Calculated properties

## gas-phase dissociative ionization e⁻ + GeCl2(py) → GeCl(py)⁺ + Cl + 2 e⁻, py: pyridine
B2GP-PLYP-D3(BJ)//ωB97X-D3(BJ) results
remark: not checked against measurements
thermodynamic threshold energy at 0 K: 9.81 eV

## gas-phase dissociative electron attachment e⁻ + Mo(NtBu)2Br2 → Mo(NtBu)Br2 + NtBu⁻
r²SCAN-D4//ωB97X-D3(BJ) results
remark: not checked against measurements; the double hybrid and the other functionals disagree
thermodynamic threshold energy at 0 K: 4.19 eV

## gas-phase dissociative ionization e⁻ + GaH2Me → GaHMe⁺ + H + 2 e⁻
CCSD(T)//ωB97X-D3(BJ) results
remark: not checked against measurements
thermodynamic threshold energy at 0 K: 9.89 eV

## gas-phase dissociative ionization e⁻ + c-C4F6 → C4F5⁺ (SMILES F[C]1C(F)=C(F)C1(F)F) + F + 2 e⁻, parent molecule: hexafluorocyclobutene
ωB97M-V//ωB97X-D3(BJ) results
thermodynamic threshold energy at 0 K: 13.01 eV

## gas-phase dissociative electron attachment e⁻ + SiMe(NC4H8) → SiMe⁻ + NC4H8, ligand: pyrrolidino
B2GP-PLYP-D3(BJ)//ωB97X-D3(BJ) results
remark: not checked against measurements
thermodynamic threshold energy at 0 K: 3.25 eV

## gas-phase electron-impact dissociative ionization CH<sub>3</sub>I + e⁻ → I⁺ + CH<sub>3</sub> + 2e⁻
CCSD(T)//ωB97X-D3(BJ) results
thermodynamic threshold energy at 0 K: 12.57 eV

## the gas-phase dissociative ionization e⁻ + Hf(NMe2)2(NEtMe) → Hf(NMe2)(NEtMe)⁺ (rearranged) + NMe2 + 2 e⁻
r²SCAN-D4//ωB97X-D3(BJ) results
remark: not checked against measurements
thermodynamic threshold energy at 0 K: 9.12 eV

## reaction LaI<sub>2</sub>(OH)(g) + e⁻ → LaI(OH)⁺(g) + I(g) + 2e⁻
r²SCAN-D4//ωB97X-D3(BJ) results
remark: not checked against measurements
thermodynamic threshold energy at 0 K: 9.35 eV

## gas-phase dissociative ionization e⁻ + SiF(NMe2) → SiF + NMe2⁺ + 2 e⁻
PBE0-D3(BJ)//ωB97X-D3(BJ) results
remark: not checked against measurements; a ground state's spin is unsure; the ion is taken intact, though it has a lower isomer
thermodynamic threshold energy at 0 K: 12.72 eV

## the gas-phase dissociative electron attachment e⁻ + AlH(NHtBu) → Al(NHtBu) + H⁻
r²SCAN-D4//ωB97X-D3(BJ) results
remark: not checked against measurements
thermodynamic threshold energy at 0 K: 1.34 eV

## loss of H⁻ from SiHBrI<sub>2</sub> on gas-phase electron attachment to leave neutral SiBrI<sub>2</sub>
CCSD(T)//ωB97X-D3(BJ) results
remark: not checked against measurements
thermodynamic threshold energy at 0 K: 2.89 eV

## gas-phase electron-impact dissociative ionization AlH<sub>2</sub>(NH<sub>2</sub>) + e⁻ → H⁺ + AlH(NH<sub>2</sub>) + 2e⁻
ωB97M-V//ωB97X-D3(BJ) results
remark: not checked against measurements
thermodynamic threshold energy at 0 K: 17.18 eV

## S⁻ + PbS⁺ ion-pair channel of gas-phase PbS<sub>2</sub> under electron impact
PBE0-D3(BJ)//ωB97X-D3(BJ) results
remark: not checked against measurements
thermodynamic threshold energy at 0 K: 8.53 eV

## gas-phase dissociative ionization e⁻ + Nb(NtBu)H3 → NbH3⁺ + NtBu + 2 e⁻
ωB97M-V//ωB97X-D3(BJ) results
remark: not checked against measurements; unsure, as CCSD(T) disagrees
thermodynamic threshold energy at 0 K: 13.78 eV

## the gas-phase dissociative electron attachment e⁻ + Ta(NEtMe)3 → Ta(NEtMe)2 + NEtMe⁻
B2GP-PLYP-D3(BJ)//ωB97X-D3(BJ) results
remark: not checked against measurements
thermodynamic threshold energy at 0 K: 3.21 eV

## gas-phase electron-impact dissociative ionization CBr<sub>2</sub>I<sub>2</sub> + e⁻ → I⁺ + CBr<sub>2</sub>I + 2e⁻
B2GP-PLYP-D3(BJ)//ωB97X-D3(BJ) results
remark: this method's mean absolute error is over its lab check's limit
thermodynamic threshold energy at 0 K: 11.95 eV